Calculated properties

PrAg7O12 (No. 204), +1.5% [110] uniaxial strain / SevenNet-l3i5 (machine-learned potential) / strain energy per atom: -2.677 meV per atom / uniaxial stress (+ tensile, − compressive): -1.305 GPa
Cs2MnCl5Br (No. 107), 120° spin spiral / HSE12s / maximum site-projected spin moment: 3.567 Bohr magnetons / energy relative to the ferromagnetically initialized state: -3.928 meV per Mn atom
HfW2Si2C5 (No. 160) / optPBE-vdW (remark: doubtful: the average over energy may be far from the value at the Fermi level itself, and can even change the other way) / average DOS within approximately ±0.2 eV of the Fermi level: 0.348 states/eV per atom
Sc4PdPt2Ga (No. 166) / HSE06 hybrid DFT / average DOS within approximately ±0.2 eV of the Fermi level: 0.466 states/eV per atom
tetradymite-type Bi2Se2Te, +3.6% [0001] uniaxial strain / HSE06+D3 / mean transverse strain ε_trans: -0.396 %
delafossite CuAlO2 (R-3m), +2% uniaxial strain along [0001], other dimensions held / PET-MAD-S 1.6 (machine-learned potential) / strain energy per atom: 6.886 meV per atom / uniaxial stress (+ tensile, − compressive): 10.85 GPa
Y2CF2 (No. 164) / B1WC / theoretical minimum vertical band gap: 2.182 eV
ScAuPd4 (F-43m) / PBEsol+U / theoretical bandgap: 0.0 eV